DFT results

diamond (carbon), Li$_{i}$ defect, charge +1, no free-carrier scattering, 1e20 defects/cm³ by HSE06 (partly with r2SCAN force constants) + T-matrix and Boltzmann transport (remark: the same calculation in r2SCAN missed its lab check on dopants that give free carriers; from a small supercell, whose images affect the defect strongly) → mean phonon-defect scattering rate (4 THz) 0.041 ns⁻¹, mean phonon-defect scattering rate (6 THz) 0.21 ns⁻¹, mean phonon-defect scattering rate (8 THz) 0.72 ns⁻¹, mean phonon-defect scattering rate (12 THz) 4.7 ns⁻¹, mean phonon-defect scattering rate (16 THz) 23 ns⁻¹, mean phonon-defect scattering rate (24 THz) 75 ns⁻¹
aluminum nitride, Ag$_{Al}$ defect, charge -2, no free-carrier scattering, 1e20 defects/cm³ by HSE06 (partly with r2SCAN force constants) + T-matrix and Boltzmann transport (remark: the same calculation in r2SCAN missed its lab check on dopants that give free carriers; the defect's scattering is probably a little low; from a small supercell, whose images affect the defect strongly) → mean phonon-defect scattering rate (2 THz) 9.3 ns⁻¹, mean phonon-defect scattering rate (3 THz) 330 ns⁻¹, mean phonon-defect scattering rate (4 THz) 47 ns⁻¹, mean phonon-defect scattering rate (6 THz) 71 ns⁻¹, mean phonon-defect scattering rate (8 THz) 140 ns⁻¹, mean phonon-defect scattering rate (12 THz) 150 ns⁻¹
silicon, Zn$_{i}$ defect, neutral, 1e20 defects/cm³ by PBEsol (partly with r2SCAN force constants) + T-matrix and Boltzmann transport (remark: the same calculation in r2SCAN missed its lab check; from a small supercell, whose images affect the defect strongly) → mean phonon-defect scattering rate (1 THz) 0.30 ns⁻¹, mean phonon-defect scattering rate (1.5 THz) 2.6 ns⁻¹, mean phonon-defect scattering rate (2 THz) 25 ns⁻¹, mean phonon-defect scattering rate (3 THz) 120 ns⁻¹, mean phonon-defect scattering rate (4 THz) 82 ns⁻¹, mean phonon-defect scattering rate (6 THz) 100 ns⁻¹
ZnInGaO4 in R3m, H on O's site, ordered model, (1 Ga + 3 Zn)-coordinated O site, charge +1, no free-carrier scattering, 1e20 defects/cm³ by r2SCAN + T-matrix and Boltzmann transport (remark: this method missed its lab check on dopants that give free carriers; the defect's scattering is probably a little low; the real, disordered material conducts heat much less well) → mean phonon-defect scattering rate (0.5 THz) 0.012 ns⁻¹, mean phonon-defect scattering rate (1 THz) 0.20 ns⁻¹, mean phonon-defect scattering rate (1.5 THz) 1.4 ns⁻¹, mean phonon-defect scattering rate (2 THz) 14 ns⁻¹, mean phonon-defect scattering rate (3 THz) 69 ns⁻¹, mean phonon-defect scattering rate (4 THz) 55 ns⁻¹
cubic aluminum phosphide, N$_{P}$ defect, neutral, 1e20 defects/cm³ by HSE06 (partly with r2SCAN force constants) + T-matrix and Boltzmann transport (remark: the same calculation in r2SCAN missed its lab check) → mean phonon-defect scattering rate (1 THz) 0.024 ns⁻¹, mean phonon-defect scattering rate (1.5 THz) 0.17 ns⁻¹, mean phonon-defect scattering rate (2 THz) 0.79 ns⁻¹, mean phonon-defect scattering rate (3 THz) 7.3 ns⁻¹, mean phonon-defect scattering rate (4 THz) 34 ns⁻¹, mean phonon-defect scattering rate (6 THz) 130 ns⁻¹
magnesium oxide, H$_{i}$ defect, charge -1, no free-carrier scattering, 1e20 defects/cm³ by HSE06 (partly with r2SCAN force constants) + T-matrix and Boltzmann transport (remark: the same calculation in r2SCAN missed its lab check on dopants that give free carriers; the defect's scattering is probably a little low) → mean phonon-defect scattering rate (2 THz) 8.1 ns⁻¹, mean phonon-defect scattering rate (3 THz) 49 ns⁻¹, mean phonon-defect scattering rate (4 THz) 140 ns⁻¹, mean phonon-defect scattering rate (6 THz) 310 ns⁻¹, mean phonon-defect scattering rate (8 THz) 140 ns⁻¹, mean phonon-defect scattering rate (12 THz) 150 ns⁻¹
alpha-alumina, Sr$_{Al}$ defect, charge -1, Sr relaxed off the site, no free-carrier scattering, 1e20 defects/cm³ by r2SCAN + T-matrix and Boltzmann transport (remark: this method missed its lab check on dopants that give free carriers; the defect's scattering is probably a little low) → mean phonon-defect scattering rate (2 THz) 1.4 ns⁻¹, mean phonon-defect scattering rate (3 THz) 17 ns⁻¹, mean phonon-defect scattering rate (4 THz) 190 ns⁻¹, mean phonon-defect scattering rate (6 THz) 150 ns⁻¹, mean phonon-defect scattering rate (8 THz) 150 ns⁻¹, mean phonon-defect scattering rate (12 THz) 220 ns⁻¹
beta-gallium oxide, Hf$_{Ga}$ defect, octahedral Ga site, charge +1, no free-carrier scattering, 1e20 defects/cm³ by PBEsol (partly with r2SCAN force constants) + T-matrix and Boltzmann transport (remark: the same calculation in r2SCAN missed its lab check on dopants that give free carriers; the defect's scattering is probably a little low) → mean phonon-defect scattering rate (1.5 THz) 4.9 ns⁻¹, mean phonon-defect scattering rate (2 THz) 60 ns⁻¹, mean phonon-defect scattering rate (3 THz) 95 ns⁻¹, mean phonon-defect scattering rate (4 THz) 62 ns⁻¹, mean phonon-defect scattering rate (6 THz) 42 ns⁻¹
zinc oxide, As$_{O}$ defect, neutral, 1 unpaired electron, 1e20 defects/cm³ by r2SCAN + T-matrix and Boltzmann transport (remark: this method missed its lab check; leaves out scattering by the defect's spin or reorientation; the longest shear waves are probably too slow) → mean phonon-defect scattering rate (0.5 THz) 0.31 ns⁻¹, mean phonon-defect scattering rate (1 THz) 5.5 ns⁻¹
gallium nitride, Ni$_{i}$ defect, charge +2, 2 unpaired electrons, no free-carrier scattering, 1e20 defects/cm³ by HSE06 (partly with r2SCAN force constants) + T-matrix and Boltzmann transport (remark: the same calculation in r2SCAN missed its lab check on dopants that give free carriers; the defect's scattering is probably a little low; leaves out scattering by the defect's spin or reorientation) → mean phonon-defect scattering rate (1 THz) 0.059 ns⁻¹, mean phonon-defect scattering rate (1.5 THz) 0.35 ns⁻¹, mean phonon-defect scattering rate (2 THz) 1.3 ns⁻¹, mean phonon-defect scattering rate (3 THz) 14 ns⁻¹, mean phonon-defect scattering rate (4 THz) 130 ns⁻¹, mean phonon-defect scattering rate (6 THz) 94 ns⁻¹
zinc blende boron phosphide, N$_{P}$ defect, neutral, 1e20 defects/cm³ by r2SCAN + T-matrix and Boltzmann transport (remark: this method missed its lab check) → mean phonon-defect scattering rate (1.5 THz) 0.012 ns⁻¹, mean phonon-defect scattering rate (2 THz) 0.038 ns⁻¹, mean phonon-defect scattering rate (3 THz) 0.19 ns⁻¹, mean phonon-defect scattering rate (4 THz) 0.57 ns⁻¹, mean phonon-defect scattering rate (6 THz) 3.7 ns⁻¹, mean phonon-defect scattering rate (8 THz) 23 ns⁻¹
gallium arsenide, N$_{i}$ defect, charge -1, no free-carrier scattering, 1e20 defects/cm³ by PBEsol (partly with r2SCAN force constants) + T-matrix and Boltzmann transport (remark: the same calculation in r2SCAN missed its lab check on dopants that give free carriers; the defect's scattering is probably a little low; from a small supercell, whose images affect the defect strongly; rough, as it relaxed to another structure than r2SCAN's; that move may be an artifact of one k-point; rough, as its distortion may be an artifact of one k-point) → mean phonon-defect scattering rate (0.5 THz) 0.19 ns⁻¹, mean phonon-defect scattering rate (1 THz) 7.9 ns⁻¹, mean phonon-defect scattering rate (1.5 THz) 110 ns⁻¹, mean phonon-defect scattering rate (2 THz) 68 ns⁻¹, mean phonon-defect scattering rate (3 THz) 56 ns⁻¹, mean phonon-defect scattering rate (4 THz) 42 ns⁻¹